{"compound": "B2MnW2(201) slab", "space_group": "P4/mbm", "system": "outermost layer B, subsurface W", "method": "r²SCAN", "sphere-integrated magnetic moment of the topmost manganese atoms [μ_B]": 2.97}
{"compound": "epsilon-bismuth(III) oxide(010) slab", "space_group": "Pccn", "system": "outermost layer O, subsurface Bi", "method": "r²SCAN", "calculated surface band gap [eV]": 2.70}
{"compound": "Au2V3", "space_group": "I4/mmm", "system": "dilute Mn impurity", "method": "r²SCAN", "remark": "it replaces Au", "enthalpy of solution at saturation [eV]": 0.53, "volume change ΔV [Å³ per solute atom]": -1.5, "solute magnetic moment [μ_B]": 4.1}
{"compound": "m-hafnia", "system": "Lu_Hf–N_O complex", "method": "r²SCAN", "remark": "the host may rearrange around Lu_Hf–N_O(+3); the host may rearrange around Lu_Hf–N_O(+2)", "(+3/+2) level relative to the valence band maximum [eV]": 0.70}